First-principles data

formula; space group; case; functional; remark; result
CF2C(O)O* → CF2* + CO2* on Rh(100); -; -; harmonic transition-state theory on r2SCAN+rVV10//rev-vdW-DF2; the same calculation in rev-vdW-DF2 missed its lab check on barriers; "log10(k_f/s⁻¹) at 200 °C 4.3; log10(k_f/s⁻¹) at 300 °C 6.0; log10(k_f/s⁻¹) at 400 °C 7.1; log10 of the reverse rate constant in s⁻¹ at 300 °C, per site at unit coverages 1.4"
O-site N near the a-Al2O3/a-InGaZnO4 interface; -; 2.7 Å into the a-InGaZnO4 from interface 2; DFT (r2SCAN); "one site in one model; one charge is only metastable; the glass itself may hold the carrier; the defect moves or rebonds away from this site; a nearby site is lower; a lower state of another sort isn't counted; includes a wider rearrangement of the stack; an unsure charge correction; the same calculation in HSE06 missed its lab check"; defect level (+4/+3) above E_V of a-InGaZnO4 1.76 eV
Mn_Si at the coincidence-site-lattice interface between Si-terminated CoSi2(111) and N-terminated wurtzite AlN(000-1); -; A = 1.10 nm² per solute, coincidence lattice of 9:13 surface meshes, azimuthal rotation 13.9°, AlN strained by 0.7% and 0.7%; DFT (PBEsol); "the same calculation in r2SCAN missed its lab check; an idealized interface, with no sites tried inside the AlN; the conductor would break within itself first"; effect of solute on work of separation, per solute atom, Rice-Wang (positive = cohesion-enhancing, negative = embrittling), CoSi2-side fracture surface carrying the solute -0.37 eV
TiN(001)/a-Al2O3/TiN(001) MIM structure with 5.2 added oxygen atoms per nm²; -; "Al on N's site (2.1 Å into the amorphous Al2O3 from the electrode's outer plane; nearest its centre are Al at 0.0 Å, O at 1.9 Å and O at 1.9 Å) in a stack"; PBEsol on r2SCAN geometries; "atoms' shifts narrowly missed their lab check; one small model of the interface; the stack has a lower, rebuilt form; includes a wider rearrangement of the stack; atoms move off their sites"; "initial-state O 1s binding-energy shift caused by the defect (one atom 1.9 Å from the defect's centre, the 4th highest in value of 4 sorts there) 0.38 eV; defect-induced initial-state O 1s binding-energy shift for one atom 1.9 Å from the defect center (3rd highest value among 4 site types at that distance) 0.60 eV; initial-state O 1s core-level shift (CLS) in binding energy due to the defect for a single atom at 1.9 Å from its centre (2nd highest in value of 4 inequivalent sites there) 1.08 eV; defect-induced O 1s BE shift without final-state effects (one atom 1.9 Å from the defect center, maximum signed value of the 4 site types there) 2.63 eV; defect-induced initial-state O 1s core-level shift for one atom 2.0 Å from the defect center 1.19 eV; defect-induced initial-state O 1s core-level shift for one atom 2.1 Å from the defect center 1.39 eV"
amorphous In-Zn mixed oxide with a molar In-to-Zn ratio of 5:1; -; "In atom (bonded to 6 O; 3.86 Å from the defect) at an O vacancy holding one H (charge -1; as H on metal; the missing O was bonded to 3 In; nearest metals In at 1.8 Å, In at 2.1 Å, In at 2.4 Å, In at 3.4 Å and In at 3.6 Å)"; LAK on r2SCAN geometries; "such values missed their lab check, which had only other elements; a learned potential made the glass; it may ionize in a larger cell; metals trap two of the electrons, and in HSE06 such forms are almost never as stable as charge +1"; ¹¹⁵In C_Q 235 MHz
CH3CH(CH2)CH3-precovered (3.6 nm⁻²), Al-terminated Al3Ti(110) with adsorbed TiCl4; -; simulation cell of 1.4 nm² in the surface plane; optB88-vdW//rev-vdW-DF2; the same calculation in rev-vdW-DF2 missed its lab check on clean surfaces; surface binding energy of the adsorbate, E_b (negative if bound) -0.82 eV
tantalum nitride (TaN); P-62m, hexagonal; cobalt-for-nitrogen substitution; PBEsol on r2SCAN geometries; "not checked against measurements; may not be converged with the cell's size"; dissolution energy of Co with bulk Co and N2 as reference states 6.37 eV
bare bixbyite In2O3(111); -; N atom (bonded to 2 C, and to In of the surface) of intact adsorbed pyridine, coverage 0.56 per nm²; PBEsol ΔSCF on r2SCAN+rVV10 geometries; not checked against measurements; ΔE_B(N 1s) vs. N bonded to 2 C in the free pyridine molecule 0.43 eV
intermediate in the aqueous cleavage of the Si-O bond of Si(OH)3-OC(O)CH3 (a cluster model of deposited SiO2) by HF with H3O⁺; -; "3 further explicit waters, etchant at 1 mol/L, its parts already together, associative path; at this point: adduct"; B3LYP-D4/C-PCM; -; "Si–O(leaving group) distance 1.885 Å; Si-F bond length (entering group) 1.686 Å; angle between the newly formed bond and the leaving-group bond 176 deg"
amorphous-phase InGaZnO4; -; "Zn atom (bonded to 5 O; 3.00 Å from the defect) at an O vacancy with one H 2.7 Å away (charge -1; as H on metal; the missing O was bonded to 1 In and 3 Zn; the metals nearest to the vacant site are In at 1.4 Å, Zn at 2.2 Å, Zn at 2.4 Å, Zn at 3.0 Å and In at 3.2 Å)"; LAK on r2SCAN geometries; "such values missed their lab check; a learned potential made the glass; metals trap two of the electrons, and in HSE06 such forms are almost never as stable as charge +1; includes a lasting rearrangement of the glass"; ⁶⁷Zn quadrupolar coupling constant C_Q 36.5 MHz
zircon-type hafnium silicate; -; pair made of interstitial hydrogen and a silicon antisite on the hafnium site, q = +1; DFT (r2SCAN); such values missed their lab check; "ΔE_B(O 1s) w.r.t. perfect bulk (initial-state approx., 1 atom, 2.6 Å from defect center) -0.66 eV; ΔE_B(O 1s) w.r.t. perfect bulk (initial-state approx., 1 atom, 2.9 Å from defect center) 1.44 eV; ΔE_B(O 1s) w.r.t. perfect bulk (initial-state approx., 1 atom, 3.4 Å from defect center) 0.27 eV; ΔE_B(O 1s) w.r.t. perfect bulk (initial-state approx., 1 atom, 3.9 Å from defect center) 0.30 eV"
monoclinic hafnia; P21/c, monoclinic; pair made of a tantalum-for-hafnium substitution and a nitrogen-for-oxygen substitution, O site, CN = 3 (Hf), d_avg = 2.08 Å, M = 1 μB (q = +3), 0 μB (q = +2), metastable at q = +3; hybrid DFT (HSE06); "one charge is never the lowest (negative U); the pair isn't bound at some charges; the host also self-traps holes; such barriers missed their lab check, and real ones can be far lower"; "height of the crossing point above the initial-state minimum in the configuration coordinate diagram, hole capture at q = +2 0.00 eV; Marcus-theory energy barrier to hole capture, initial charge +2 0.00 eV"
clean GaN(10-10); -; "C atom (bonded to 3 H and Ga; one of 3 alike) of intact adsorbed GaMe3, adsorbed at an areal density of 1.01/nm²"; r2SCAN on r2SCAN+rVV10 geometries; at best metastable, as a reacted form is lower; "net Bader charge of the carbon atom in the ground state -0.45 e; atoms-in-molecules (AIM) charge on C with the core vacancy present and its charge counted -1.24 e; gain in QTAIM electron population of the adsorbate due to the core hole (exaggerates the charge transfer) 0.17; CLS_max − CLS_min for C 1s over like atoms (initial state) 0.11 eV"
V_O–H complex near the Ge(001)/Al2O3 interface; -; 0.4 Å into amorphous Al2O3 from interface 1, the upper Ge(001) face against Al2O3; hybrid DFT (HSE06); "one site in one model; includes a wider rearrangement of the stack; its rebonding leaves an atom further out short of a bond; not checked against measurements"; "binding energy of H relative to a free H atom (positive if bound), charge state 0 before and after binding 2.33 eV; binding energy E_b with respect to a free H atom (E_F at the Ge CBM, E_b > 0 if bound) 2.91 eV"
silica (SiO2); P41212, tetragonal; α-cristobalite, uniaxial tension along [100], other stresses relaxed; DFT (r2SCAN); -; "lateral strain in the [010] direction at 32.5% elongation 3.2 %; lateral strain in the [010] direction at 35% elongation 3.6 %; lateral strain in the [010] direction at 36.7% elongation 4.1 %; lateral strain in the [010] direction at 37.1% elongation 4.2 %; lateral strain in the [010] direction at 37.5% elongation 4.3 %; lateral strain in the [010] direction at 38.1% elongation 4.3 %"
P_Si with additional H near the interface of HfO2/SiO2 on strained Si0.75Ge0.25(001) (strained to Si); -; distance into Si0.75Ge0.25 from interface 1: 7.3 Å (upper (001) face of Si0.75Ge0.25, SiO2 overlayer); DFT (r2SCAN); "one site in one model; the passivant doesn't stay bonded at the defect; its depth differs with its charge; not checked against measurements"; energy of reaction for passivation, with the atomic chemical potential fixed by H2 molecules and E_F at the centre of the Si0.75Ge0.25 band gap (negative if energy is released) 1.08 eV
breaking of the Si–O bond in the SiO2 model compound Si(OSiH3)3-OSiH3 by HF combined with H3PO4 under aqueous conditions; -; 1 M pre-complexed etchant, +3 explicit H2O, associative route; ωB97M-V/C-PCM//B3LYP-D4; this method missed its lab check; "Gibbs free energy of association of the separated reactants into the reactant complex at 25 °C 47.5 kJ mol⁻¹; Gibbs energy of activation for TS1 measured from the separated reactants (Si-F formation and H transfer, 25 °C) 83.2 kJ mol⁻¹; Gibbs free energy at 25 °C of adduct intermediate Int1 referenced to the infinitely separated reactants 62.3 kJ mol⁻¹; ΔG(separated reactants → TS2) at 25 °C (H transfer) 71.5 kJ mol⁻¹; G(INT2, adduct) − G(separated reactants) at 25 °C 60.0 kJ mol⁻¹; ΔG‡ for Si-O bond cleavage via TS3 measured from the separated reactants at 25 °C 60.7 kJ mol⁻¹"
one adsorbed Cl atom on the bare (110) surface of RuAl; -; -; r2SCAN+rVV10; "not checked against measurements; the program warned about an electronic state; the slab's magnetism may be an artefact"; adsorption energy relative to the free atom (negative = bound) -3.801 eV
the reaction WO(C2H5)F3* + H* → WOF3* + C2H6* on W(110); -; -; RPBE//rev-vdW-DF2; -; reaction barrier referenced to the separately adsorbed reactants 1.03 eV
the aqueous oxidation of the Si-B bond of SiF3-BH3⁻ (a cluster model of boron-doped silicon) by peracetic acid; -; 3 further explicit waters, etchant at 1 mol/L, multistep oxidation; LC-ωPBE-D3(BJ)/SMD//B3LYP-D4; "this method missed its lab check; the change with temperature is unreliable"; common logarithm of the transition-state theory (TST) rate per bond per second in 1 molar etchant at 80 °C -8.1
amorphous In-Ga oxide (In:Ga = 3:1); -; O atom (bonded to 2 In and 1 Ga at 1.86 to 2.12 Å), defect-free, quenched sample 7; LAK on r2SCAN geometries; "such values missed their lab check; a learned potential made the glass"; ¹⁷O quadrupole coupling C_Q (eQV_zz/h) 5.95 MHz
clean Cu(111) surface after addition of 6.1 N/nm²; -; recoil ejection of CuN from the surface, kick along the outward normal to the group CuN as a whole with ligands that it shared with its neighbours, which has 5 Cu-Cu, 1 Cu-N and 3 N-Cu bonds to the surface and whose Cu is outermost, 0.66 nm² cell at 0 K, one trajectory after a recoil of 8.445 eV; r2SCAN molecular dynamics; -; "potential energy change at 12.96 fs 1.21 eV; potential energy change at 25.81 fs 2.89 eV; potential energy change at 40.36 fs 4.04 eV; potential energy change at 65.44 fs 5.33 eV; potential energy change at 96.31 fs 6.57 eV; potential energy change at 135.61 fs 6.15 eV"
a-SiOₓ, x = 1.75, with a single Mo interstitial; -; charge state q = +1, arithmetic mean over cells; PBEsol on r2SCAN geometries; "not checked against measurements; the glass is a bond-switching model"; E_m for migration 10 Å away from the lowest-energy site 1.19 eV
copper-doped ZnSe (F-43m) with a dopant concentration of 6.9×10²⁰ atoms/cm³ (3.12% of the zinc replaced); -; periodic charge-neutral doping, pristine r2SCAN lattice constants, SOC not included; TASK on r2SCAN geometries; "not checked against measurements; its carriers are neither clearly free nor bound; the valence band edge is ill-defined"; "mean position of the majority-spin Cu d level within the valence band, referenced to E_v -0.22 eV; bottom of the majority-spin Cu d level in the valence band (above the valence band edge) -0.53 eV; copper d band top in the valence band, majority spin, above the valence band edge -0.08 eV; filling fraction of the majority-spin Cu d level lying in the VB 100 %; share on Cu of the majority-spin Cu d level in the valence band 33 %"
amorphous Ga-Zn mixed oxide with a molar Ga-to-Zn ratio of 1:1; -; "Zn atom (bonded to 4 O; 2.60 Å from the defect) at interstitial H (charge +1; as a hydroxyl; nearest metals Ga at 2.4 Å, Zn at 2.6 Å, Zn at 2.9 Å, Ga at 3.2 Å and Zn at 3.2 Å)"; DFT (r2SCAN); "not checked against measurements; a learned potential made the glass; includes a lasting rearrangement of the glass; without the cell's charged background, about 0.2 eV higher per unit of positive charge; with the core hole its sign may differ"; "initial-state chemical shift of the Zn 1s binding energy from its mean in the defect-free film 0.22 eV; initial-state zinc 1s core-electron binding energy minus that of the same atom without the defect -0.03 eV"
polar orthorhombic (Pca21) Hf0.5Zr0.5O2 with Ba on 6.25% of the cation sites and Nb on 12.5% of the cation sites; -; stress-free, one quasi-random Hf13Zr13Nb4Ba2O64 cell; DFT (LDA); -; "ε_r^S (static, mean) 25.8; clamped static relative permittivity along a (long axis) 23.2; constant-strain static dielectric constant, b-axis component 28.4; static dielectric constant parallel to the polarization axis c at constant strain 25.7"
transition state for gas-phase ligand exchange between MoO2F2 and SiH2I2 to give MoO2FI and SiH2FI; -; along the singlet reaction coordinate; ωB97X-D3(BJ); -; "length of the Mo-F bond being cleaved 2.22 Å; Mo-F Mayer bond order (breaking bond) 0.24; length of the Si-I bond being cleaved 2.70 Å; Si-I Mayer bond order (breaking bond) 0.61; d(Mo–I) of the forming bond 2.70 Å; Mayer bond order of the incipient Mo···I bond 0.82"
intermetallic Al2Sc; Fd-3m, cubic; unsupported (110) film with a thickness of 1.69 nm, made, atomic layers: 13, termination: Al on both faces; DFT (r2SCAN); -; "relaxed d_1,2 (top layer = 1) 1.190 Å; relaxed d_2,3 (top layer = 1) 1.403 Å; relaxed d_3,4 (top layer = 1) 1.341 Å"
zinc selenide (ZnSe); -; interstitial palladium; hybrid DFT (HSE06); "a lower state may be missing; a further charge may be stable; this method missed its lab check"; "most positive stable charge 1 e; lower limit of the stable charge states 0.00 e"
amorphous Ga-Zn mixed oxide with a molar Ga-to-Zn ratio of 1:5; -; "O atom (neighbours Ga at 1.83 Å (which has 4 O), Zn at 1.92 Å (4 O), Zn at 2.03 Å (4 O), Zn at 2.14 Å (3 O); 2.46 Å from the defect) at an O vacancy (charge 0; the missing O was bonded to 1 Ga and 2 Zn; nearest metals Zn at 1.6 Å, Zn at 1.6 Å, Ga at 2.4 Å, Zn at 2.7 Å and Zn at 2.8 Å)"; HSE06 ΔSCF on r2SCAN geometries; "not checked against measurements; a learned potential made the glass"; E_B(O 1s) − ⟨E_B(O 1s, defect-free film)⟩ 0.59 eV
clean Ru(0001); -; "surface Ru atom (bonded to 9 Ru, and to O of the adsorbate; level with the adsorbate-free surface's top heavy atom; one of 2 alike) beside intact adsorbed Si(nPr)(OMe)3, adsorbed at an areal density of 0.63/nm²"; RPBE ΔSCF on r2SCAN+rVV10 geometries; its lab check passed, but had no case like this; "Ru 3d5/2 binding energy (referenced to the Fermi level, calibrated to one measured line) 279.78 eV; Ru 3d5/2 chemical shift referenced to the substrate's own Ru 3d5/2 line -0.22 eV"
SiH3CH3_ad → CH3_ad + SiH3_ad on Ta-precovered TaSi2(10-12) (Si-term., 17.7 Ta_ad/nm²); -; simulation cell of 1.53 nm² in the surface plane; harmonic transition-state theory on optB88-vdW//rev-vdW-DF2; "the same calculation in rev-vdW-DF2 missed its lab check on clean surfaces' barriers; it may split as it lands; the layer has a lower arrangement that the search missed; the barrier may be too high, as the path starts above the reactants' lowest state"; "log10(k_f/s⁻¹) at 200 °C 5.5; log10(k_f/s⁻¹) at 300 °C 6.8; log10(k_f/s⁻¹) at 400 °C 7.8"